Ca2Au5Ga4 (space group Fmmm) | r2SCAN meta-GGA | ΔHf -0.47 eV per atom
MnNiGa2 (space group P4/mmm) | r2SCAN meta-GGA | ΔHf -0.25 eV per atom
Rb₂SnBr₄ (space group Cmmm, orthorhombic) | r2SCAN+rVV10 | ΔHf -1.47 eV per atom
Li₂NpSn₃Se₆ (space group C2/m, monoclinic) | r2SCAN+rVV10 | ΔHf -0.96 eV per atom
K₂Sr₂USe₆ (space group C2/m, monoclinic) | r2SCAN+rVV10 | ΔHf -1.68 eV per atom
RbAl₂F₇ (space group P2/m, monoclinic) | r2SCAN meta-GGA | ΔHf -3.70 eV per atom
Ac2NiO4 (space group I4/mmm) | r2SCAN+U | ΔHf -3.01 eV per atom
LiTcF₆ (space group Fm-3m, cubic) | r2SCAN meta-GGA | ΔHf -2.55 eV per atom